{"formula": "V6TeSe", "sg": "P3, trigonal", "case": "under 3 GPa", "xc": "PBEsol", "D(E) averaged from about 0.4 eV below to about 0.4 eV above EF [states/eV per atom]": 0.616}